C10H2F4O2Te (P-1) by rVV10 -> bulk elastic modulus 16 GPa
Ti2Ir2Co2ZnGa (P-4m2) by GGA-PBEsol -> bulk elastic modulus 223 GPa
HfSiTe (P4/nmm) by GGA-PBEsol -> bulk elastic modulus 57 GPa
UFe2P2 (P4/nmm) by MACE-MPA-0 (machine-learned potential) -> bulk elastic modulus 173 GPa
Ba2HfOS3 (Immm) by r²SCAN -> bulk elastic modulus 75 GPa
Mn2IrCo2PtAl2 (P-4m2) by GGA-PBEsol -> bulk elastic modulus 217 GPa
Nb3VO8 (Pmmm) by SevenNet-l3i5 (machine-learned potential) -> bulk elastic modulus 177 GPa
Co2Pd2GaSb (P-6m2) by MACE-MPA-0 (machine-learned potential) -> bulk elastic modulus 152 GPa
Be2Si2P3Sb (C2), on the lattice of Be2Si2P3As by r²SCAN -> bulk elastic modulus 113 GPa
Ru2CoAl4 (P4/mmm) by GGA-PBEsol -> bulk elastic modulus 170 GPa
Rb2CdSi (Cmcm) by SevenNet-l3i5 (machine-learned potential) -> bulk elastic modulus 16 GPa
CrRu3Co2 (Amm2) by SevenNet-l3i5 (machine-learned potential) -> bulk elastic modulus 242 GPa
CdAl2Te4 (P-42m), on the lattice of ZnAl2Te4 by GGA-PBEsol -> bulk elastic modulus 45 GPa
SnZn3 (Pm-3m), on the lattice of SnNi3 by SevenNet-0 (machine-learned potential) -> bulk elastic modulus 203 GPa
Mn2SiGe (P21) by SevenNet-0 (machine-learned potential) -> bulk elastic modulus 127 GPa
Cd3Zn5Se4Te4 (R3m) by Stillinger-Weber (force field) -> bulk elastic modulus 58 GPa
Rb2NiH4 (I4/mmm) by r²SCAN -> bulk elastic modulus 16 GPa
Zr4PtGa (I422) by PET-OMAD-S (machine-learned potential) -> bulk elastic modulus 116 GPa
MnFe2Pt9 (P4/mmm) by r²SCAN (remark: not the ground state) -> bulk elastic modulus 240 GPa
KH2OCl (Pmma) by MACE-MPA-0+D3(BJ) (machine-learned potential) -> bulk elastic modulus 17 GPa
Cu5AgNi2 (I4/mmm) by SevenNet-l3i5 (machine-learned potential) -> bulk elastic modulus 157 GPa
Tl2PdF3Br (Amm2) by SevenNet-l3i5 (machine-learned potential) -> bulk elastic modulus 12 GPa
TaW5Mo (Fmm2) by GGA-PBEsol -> bulk elastic modulus 299 GPa
Ba4As2S (Fd-3m) by PET-OMAD-S (machine-learned potential) -> bulk elastic modulus 28 GPa
Ga4Al3P2As5 (R3m) by PET-OMAD-S (machine-learned potential) -> bulk elastic modulus 69 GPa
CoTeO (P4/nmm) by GGA-PBEsol -> bulk elastic modulus 102 GPa
IrGe (P63/mmc) by MACE-MPA-0 (machine-learned potential) -> bulk elastic modulus 190 GPa
NbVIr10 (C2/m) by r²SCAN -> bulk elastic modulus 348 GPa
CdGaPTe (R3m) by PET-OMAD-S (machine-learned potential) -> bulk elastic modulus 54 GPa
Sc4TiTe3 (Pm-3m) by MACE-MPA-0 (machine-learned potential) -> bulk elastic modulus 59 GPa
TiNb2Ru4Al (R-3m) by r²SCAN -> bulk elastic modulus 245 GPa
Pd2AuAl (P4/mmm) by r²SCAN -> bulk elastic modulus 167 GPa